- excess Ru atom in non-crystalline Ta2O5, charge +3, mean over cells: r2SCAN meta-GGA (remark: a learned potential made the glass) Q_Bader(Ru) at the initial minimum of the migration path 1.55 e, net spin moment at the initial site of the migration path 1 Bohr magnetons, distance between Ru and the closest neighboring atom in the initial configuration for migration 1.96 angstrom, strain energy of the glass in the initial state of migration 4.83 eV
- amorphous Ta2O5 with 4.7 OH per nm², full inhibitor layer of acetylacetone (enol) (bound by Hacac + OH* → C5H7O2* + H2O), 1.27 nm² cell, 3.1 molecules per nm²: HSE06-D3(BJ)//r2SCAN+rVV10 (remark: r2SCAN+rVV10 missed its lab check on layers' densities and losses; one patch of a glass that a learned potential made; the slab has a lower form) average reaction energy per molecule -0.44 eV, ΔEr of re-attaching the weakest-held molecule -0.02 eV
- MoP in P-6m2, free-standing 1.2 nm diameter [10-10] nanowire, 44 atoms per repeat, as Mo22P22: RPBE on rescaled r2SCAN geometries (remark: this method missed its lab check on elements' work functions) electron work function 4.24 eV
- O3(ads) → O2(ads) + O(ads) on the Ni(111) surface: RPBE//rev-vdW-DF2 (remark: it probably has a faster way to split; no saddle, as the path falls straight to the products) highest energy on the proposed pathway, relative to the vapor-phase reactant -1.74 eV
- OH-terminated amorphous InGaZnO4 (6.9 OH nm⁻²), C atom (in C5HF6O2; bonded to H and 2 C) of reacted hexafluoroacetylacetone (enol) (split into C5HF6O2 (on Ga) and H (on O)), coverage 0.86 per nm²: PBEsol ΔSCF on r2SCAN+rVV10 geometries (remark: not checked against measurements; one small patch, and a learned potential made the glass; the surface is metastable, as it has a lower form; other products may be lower; less sure, as electrons probably drifted into a level that the hole pulls down) C 1s core-level shift relative to C bonded to H and 2 C in gas-phase Hhfac -1.77 eV
- polar dissociation of an isolated IrCl(OH) molecule to IrCl⁺ and OH⁻ by electron impact: PBE0-D3(BJ)//ωB97X-D3(BJ) (remark: not checked against measurements) thermochemical threshold at 0 K 11.19 eV
- zinc-blende AlP in F-43m, Sb on Al's site, charge +2: r2SCAN + T-matrix (remark: not checked against measurements; the defect's scattering is probably a little low; a weak resonance can come from the cell's size) resonance frequency for phonon scattering 2.7 THz
- CH3I* dissociation to CH3* + I* on the NiSi(111) surface exposing both Ni and Si: r2SCAN+rVV10//rev-vdW-DF2 (remark: the same calculation in rev-vdW-DF2 missed its lab check) forward barrier Ea,fwd, referenced to the adsorbed reactant 0.65 eV, ETS relative to the gas-phase reactant -0.05 eV
- the reaction CHOH* → COH* + H* on N/Ti-terminated TiN(100): harmonic transition-state theory on RPBE//rev-vdW-DF2 base-10 logarithm of the forward reaction rate constant in s⁻¹ at 200 °C 2.0, base-10 logarithm of the forward reaction rate constant in s⁻¹ at 300 °C 4.0, base-10 logarithm of the forward reaction rate constant in s⁻¹ at 400 °C 5.5, base-10 logarithm of the per-site reverse rate constant in s⁻¹ at 300 °C and unit coverages 10.5
- one Li atom on free-standing monolayer 1T-PtSe2 with two Se vacancies, one in each face and as close as they can be, where it lands, in a periodic sheet of 46 atoms: HSE06+rVV10 on r2SCAN+rVV10 geometries HOMO level, with the atom-side vacuum level as zero -5.32 eV, LUMO level, with the atom-side vacuum level as zero -4.31 eV
- amorphous TiO2 surface with an OH density of 4.1 nm⁻², reaction [C5H5N]H* + HfCl4 → [C5H5N]HfCl3* + HCl at a full inhibitor layer of pyridine (bound by pyridine + H* → C5H6N*; 1.4 per nm²), 1.46 nm² cell: rev-vdW-DF2//r2SCAN+rVV10 (remark: not checked against measurements; one patch of a glass that a learned potential made; the reference layer relaxed to a lower form) net reaction energy with reactants and products at infinite separation -0.81 eV
- wurtzite CdSe, N_i defect: DD-RSH-CAM (remark: a lower state may be missing; spin-orbit coupling matters here, and is left out; a charge may not be stable; this method missed its lab check) (2+/+) charge transition level above the VBM 0.16 eV, (2+/+) charge transition level below the CBM 1.94 eV, acceptor ionization energy (0/-) 2.01 eV, (0/-) charge transition level below the CBM 0.09 eV
- monoclinic HfO2 in P21/c, Zr on Hf's site next to interstitial H, net spin 1 μB at charge 0 and 0 μB at charge -1, in a metastable form at charge -1: r2SCAN meta-GGA (remark: one charge is never the lowest (negative U); one charge would lose its carrier to a band) ΔQ (0/-1) 1.71 amu^½ Å, ΔR_max between charge states 0 and -1 0.13 angstrom
- amorphous In-Ga-Zn oxide (In:Ga:Zn = 2:1:3), O atom (bonded to 2 Ga and 2 Zn; 2.80 Å from the defect) at interstitial H (charge +1; as a hydroxyl; nearest metals Zn at 2.3 Å, In at 2.3 Å, Zn at 2.4 Å, Ga at 2.7 Å and Zn at 3.0 Å): HSE06 on r2SCAN geometries (remark: such values missed their lab check; a learned potential made the glass) NQCC C_Q for ¹⁷O 2.41 MHz
- isolated Fe⁰–Ni⁰ atom pair, lowest electronic state found, spin-unrestricted: scalar-relativistic r2SCAN ⟨S²⟩ at 0.6 Å 6.00, ⟨S²⟩ at 0.7 Å 2.02, ⟨S²⟩ at 0.8 Å 2.02, ⟨S²⟩ at 0.9 Å 2.02, ⟨S²⟩ at 1 Å 2.19, ⟨S²⟩ at 1.1 Å 2.21
- the reaction Rh(EtCp)(cod)* → Rh(cyclo[CH2CH2CHCHCH2CHCHCH])(EtCp)* + H* on Rh(111), cod: 1,5-cyclooctadiene: r2SCAN+rVV10//rev-vdW-DF2 (remark: this method puts whole depositions too far uphill; the slab's lower magnetic state isn't used) ΔEr (each adsorbed species calculated separately) -2.12 eV